Calculated properties

According to PBEsol+D3(BJ), a (100) film of LaGaO3 (about 8 Å thick, with Se for the outermost O) has an ionization potential (IP) of 5.82 eV.
According to hybrid DFT (HSE06), the brookite titanium dioxide(010) surface (space group Pbca, orthorhombic) (13.8 Å film) has an ionization potential (IP) of 8.81 eV. When TiO2 (phase not stated) is measured, the ionisation energy is 7.3 eV.
According to DFT (PBE), a (110) surface slab of AlN (aluminum nitride) (about 9 Å thick) has an ionization potential (IP) of 4.53 eV.
At the DFT (PBE) level, the monoclinic zirconium dioxide(010) surface (space group P2_1/c, monoclinic) (5.2 Å film) shows an ionization potential (IP) of 3.79 eV.
According to r2SCAN+D3(BJ), a 2D slab of InGaSe2 (space group P3m1, trigonal) (3 layers) (remark: doubtful) has an ionization potential (IP) of 5.55 eV.
According to HSE03, the Pb4S3Se(11-20) surface (space group R-3m, rhombohedral) (4.2 Å film) has an ionization potential (IP) of 5.15 eV.
At the HSE06@PBE level, the (110) surface of C (carbon) (space group Fd-3m, cubic) (13.8 Å film, hydrogen-capped) shows an ionization potential (IP) of 3.52 eV.
According to DFT (PBEsol), the Ga2NP(11-20) surface (space group P3m1, trigonal) (7.0 Å film) has an ionization potential (IP) of 5.34 eV.
At the HSE06@PBE level, a sheet of Tl2ClI (space group Amm2) (3 layers) (remark: doubtful) shows an ionization potential (IP) of 5.19 eV.
According to PBEsol+D3, the (0001) surface of beta-Si3N4 (space group P63/m) (4.4 Å film) has an ionization potential (IP) of 5.83 eV.
According to HSE06@PBE, a 2D slab of Sn3Se5S (space group R3, rhombohedral) (1 layer) (remark: doubtful) has an ionization potential (IP) of 6.56 eV.
At the DFT (PBEsol) level, the (11-20) surface of BaHfS3 (barium hafnium sulfide) (space group P3m1, trigonal) (8.9 Å film) shows an ionization potential (IP) of 4.30 eV.
According to DFT-LDA, the NaLiSe(110) surface (space group F-43m, cubic) (4.6 Å film) (remark: doubtful: the cells may differ in a second way, such as a distortion that only some of them made, so their differences needn't come from the stated change) has an ionization potential (IP) of 4.33 eV.
According to DFT-LDA, the NbVO5(010) surface (space group Cm, monoclinic) (7.4 Å film) has an ionization potential (IP) of 7.20 eV.
At the HSEsol level, a sheet of NaBiCl4 (space group C2/m) (1 layer) shows an ionization potential (IP) of 8.31 eV.
According to hybrid DFT (HSE06), a 2D slab of HfSe2 (hafnium diselenide) has an ionization potential (IP) of 5.95 eV.
At the DFT (PBE) level, a (11-20) surface slab of GeTe (germanium telluride) (about 13 Å thick, with Sn for the outermost Ge) shows an ionization potential (IP) of 4.08 eV.
According to DFT (PBEsol), the (11-20) surface of NaBiS2 (sodium bismuth sulfide) (space group R-3m, rhombohedral) (12.0 Å film) has an ionization potential (IP) of 4.79 eV.
At the DFT (PBEsol) level, the PtSnSe(001) surface (space group P2_13, cubic) (12.7 Å film) shows an ionization potential (IP) of 5.14 eV.
At the MS2 level, a (001) surface slab of LiF (lithium fluoride) (about 10 Å thick, with Ag for the outermost Li) shows an ionization potential (IP) of 4.73 eV.
At the DFT (PBE) level, the WZ aluminum arsenide(10-10) surface (10.4 Å film) shows an ionization potential (IP) of 5.23 eV. In the lab, AlAs (F-43m) shows an ionisation energy of 6 eV.
At the DFT (r2SCAN) level, the β-gallium(III) oxide(100) surface (space group C2/m, monoclinic) (11.9 Å film) shows an ionization potential (IP) of 7.41 eV.
At the DFT (PBEsol) level, the (11-20) surface of Cd2Zn2S3Te (space group P3m1) (10.1 Å film) shows an ionization potential (IP) of 5.16 eV.
At the DFT (PBEsol) level, a sheet of Hf2ZrSe2S4 shows an ionization potential (IP) of 5.87 eV.
At the DFT (PBE) level, the MgCd2Te3(11-20) surface (space group P3m1, trigonal) (7.0 Å film) shows an ionization potential (IP) of 5.42 eV.
According to MS2, the (001) surface of SiGe (space group Pmma) (16.5 Å film, hydrogen-capped) has an ionization potential (IP) of 4.84 eV.
At the DFT (PBE) level, a sheet of TiSTe (remark: doubtful) shows an ionization potential (IP) of 5.11 eV.
According to DFT (PBEsol), the rhombohedral perovskite LAO(11-20) surface (10.7 Å film) has an ionization potential (IP) of 6.29 eV.
At the DFT (PBE) level, the SrAgSeF(100) surface (space group P4/nmm, tetragonal) (4.2 Å film) shows an ionization potential (IP) of 4.44 eV.
At the r2SCAN+D3(BJ)-ATM level, the (010) surface of In4AlGaAs6 (space group Cm) (18.9 Å film) shows an ionization potential (IP) of 5.07 eV.
According to DFT (PBEsol), the (010) surface of Ag2S (space group Cmcm) (13.9 Å film) has an ionization potential (IP) of 5.76 eV.
According to r2SCAN+D4, the (10-11) surface of Al2S3 (aluminium sulfide) (space group R-3c, rhombohedral) (7.5 Å film) has an ionization potential (IP) of 7.18 eV.